With LC-ωPBE-D3(BJ)/SMD//B3LYP-D4, we obtain for the reaction Si(OH)<sub>3</sub>-OHf(OH)<sub>3</sub> + H2O (aqueous Si–O cleavage, Hf silicate cluster model) (associative pathway in pure water, 3 extra explicit H2O) (remark: this method missed its lab check; the metal has fewer neighbors than in many solids, so may react far more easily than its film; the metal may hold too few waters; forms with a further bridge, which can be much lower, were left out) a Gibbs energy barrier at 25 °C (largest rise from the reactants or any minimum reached first) of 72.1 kJ/mol and a log10 of the Eyring rate per bond in s⁻¹ (25 °C, in pure water) of 0.2.

Calculations on a rearranged form of bare β-Ga2O3(010), after adsorbing 15.3 HF per nm² (1.37 nm² cell) with r2SCAN+rVV10 (remark: a rebuilt layer, which a real surface needn't reach; from a provisional projection) yield a mean F-Ga ICOHP (added F bonded to 2 Ga) of -4.35 eV and a mean F-Ga bond order ICOBI (added F bonded to 2 Ga) of 0.37.

With ωB97M-V//ωB97X-D3(BJ), we obtain for gaseous BMe2(OCH2CF3) (name: dimethyl(2,2,2-trifluoroethoxy)borane) a change in the cation's energy on relaxing from the neutral's geometry of -0.82 eV.

With HSE06-D3(BJ)//r2SCAN+rVV10, we obtain for the reaction In(NMe2)3* → In vacancy + In(NMe2)3(g) at a top In atom (originally bonded to 6 F) on (01-12) facet of InF<sub>3</sub> (in-plane supercell area: 1.17 nm2) (remark: not checked against measurements; a state may be metastable) a desorption energy of the etch product of 4.56 eV.